Simulation summary

| Crystal | System | Method | Remark | Thermochemical threshold at 0 K [eV] |
|---|---|---|---|---|
| the gas-phase dissociative electron attachment e⁻ + Sn(NMe2)2 → Sn(NMe2) + NMe2⁻ | - | B2GP-PLYP-D3(BJ)//ωB97X-D3(BJ) | not checked against measurements | 2.11 |
| TiBr$_{2}$⁻ formation by electron attachment to gas-phase TiClBr$_{2}$ with loss of a neutral chlorine atom | - | CCSD(T)//ωB97X-D3(BJ) | not checked against measurements; a ground state's spin is unsure | 3.19 |
| gas-phase ion-pair formation e⁻ + SnH3Me → SnH2Me⁺ + H⁻ + e⁻ | - | ωB97M-V//ωB97X-D3(BJ) | not checked against measurements | 9.54 |
| gas-phase dissociative electron attachment e⁻ + SiF4(PMe3) → SiF4⁻ + PMe3 | - | r²SCAN-D4//ωB97X-D3(BJ) | not checked against measurements | 0.50 |
| the gas-phase dissociative ionization e⁻ + Ta(OMe)3 → Ta(OMe)2⁺ + OCH3 + 2 e⁻ | - | PBE0-D3(BJ)//ωB97X-D3(BJ) | not checked against measurements; a ground state's spin is unsure | 11.09 |
| the gas-phase ion-pair formation e⁻ + ZnCp → Zn⁺ + Cp⁻ + e⁻ | - | CCSD(T)//ωB97X-D3(BJ) | not checked against measurements | 8.51 |
| H-atom loss on electron ionization of gaseous AlH(SiH$_{3}$) (products: Al(SiH$_{3}$)⁺ + H + 2 e⁻) | - | r²SCAN-D4//ωB97X-D3(BJ) | not checked against measurements | 9.65 |
| the gas-phase dissociative ionization e⁻ + Te(NMe2) → Te⁺ + NMe2 + 2 e⁻ | - | ωB97M-V//ωB97X-D3(BJ) | not checked against measurements | 10.83 |
| gas-phase dissociative attachment (e + AlH$_{2}$(SH) → SH⁻ + AlH$_{2}$) | - | CCSD(T)//ωB97X-D3(BJ) | not checked against measurements | 1.88 |
| gas-phase DEA channel SnH$_{2}$(NH$_{2}$) + e⁻ → SnH$_{2}$⁻ + NH$_{2}$ | - | CCSD(T)//ωB97X-D3(BJ) | not checked against measurements | 0.88 |
| gas-phase dissociative ionization e⁻ + EtCOOH → CH3CHC(O)OH⁺ + H + 2 e⁻ | parent molecule: propionic acid | ωB97M-V//ωB97X-D3(BJ) | - | 12.38 |
| electron-impact fragmentation of RhH(CO)$_{2}$ gas into the anion RhH(CO)⁻ and the cation CO⁺ | - | CCSD(T)//ωB97X-D3(BJ) | not checked against measurements | 14.29 |
| gas-phase dissociative electron attachment e⁻ + InEt2Cl → InEtCl + C2H5⁻ | - | B2GP-PLYP-D3(BJ)//ωB97X-D3(BJ) | not checked against measurements | 2.66 |
| gas-phase dissociative electron attachment e⁻ + ZrMeF → ZrF + CH3⁻ | - | CCSD(T)//ωB97X-D3(BJ) | not checked against measurements; a ground state's spin is unsure | 2.70 |
| free-electron attachment to gas-phase La(OH) producing the atomic lanthanum anion and neutral OH | - | B2GP-PLYP-D3(BJ)//ωB97X-D3(BJ) | not checked against measurements; an atom's spin-orbit lowering may be too small | 5.11 |
| gas-phase ion-pair formation e⁻ + TiEtCl → TiEt⁺ (rearranged) + Cl⁻ + e⁻ | - | B2GP-PLYP-D3(BJ)//ωB97X-D3(BJ) | not checked against measurements | 7.50 |
| reaction V(OH)$_{4}$(g) + e⁻ → V(OH)$_{3}$⁺(g) + OH⁻(g) + e⁻ | - | PBE0-D3(BJ)//ωB97X-D3(BJ) | not checked against measurements | 9.84 |
| gas-phase ion-pair formation e⁻ + Ge(CH2Ph)Cl3 → GeCl3⁻ + CH2Ph⁺ + e⁻ | - | B2GP-PLYP-D3(BJ)//ωB97X-D3(BJ) | not checked against measurements | 6.24 |
| gas-phase electron-impact dissociative ionization InHBr + e⁻ → Br⁺ + InH + 2e⁻ | - | CCSD(T)//ωB97X-D3(BJ) | not checked against measurements | 13.78 |
| gas-phase electron-impact dissociative ionization VO$_{2}$Br + e⁻ → Br⁺ + VO$_{2}$ + 2e⁻ | - | r²SCAN-D4//ωB97X-D3(BJ) | not checked against measurements | 15.68 |
| gas-phase dissociative electron attachment e⁻ + SiH(OEt)2 → Si(OEt)2⁻ + H | - | CCSD(T)//ωB97X-D3(BJ) | not checked against measurements | 1.91 |
| gas-phase DEA channel SiCl$_{2}$(AsH$_{3}$) + e⁻ → SiCl$_{2}$⁻ + AsH$_{3}$ | - | ωB97M-V//ωB97X-D3(BJ) | not checked against measurements | -0.93 |
| gas-phase dissociative ionization e⁻ + RhCp → Rh + Cp⁺ + 2 e⁻ | - | r²SCAN-D4//ωB97X-D3(BJ) | not checked against measurements; a ground state's spin is unsure; an atom's spin-orbit lowering may be too small | 11.31 |
| gas-phase ion-pair formation e⁻ + pyrimidine → C4H3N2⁺ (SMILES [c]1cncnc1) + H⁻ + e⁻ | - | r²SCAN-D4//ωB97X-D3(BJ) | not checked against measurements | 12.83 |